HISS gives TiCr2 (Fd-3m) a lowest zone-center optical phonon frequency (negative if imaginary) of 250.6 cm^-1.
SCAN predicts that MgScNO (P4/mmm) (uniaxially strained by +2.4% along [001]) has an E_strained − E_unstrained of 5.384 meV/atom and a longitudinal stress in uniaxial tension (+) or compression (−) of 6.872 GPa.
PBEsol predicts that ZnHgTi2O6 (R3) (uniaxially strained by +2.4% along [0001]) has a lowest zone-center optical phonon frequency (negative if imaginary) of 82.46 cm^-1, a one-third of the trace of the high-frequency dielectric tensor of 6.526, a n∞ (orientational average) of 2.555 and an optical anisotropy Δn (ne − no) of -0.148.
HSE06 predicts that MoN2F4 (P-1) has a largest single-site spin moment (m_max) of 1.215 μB.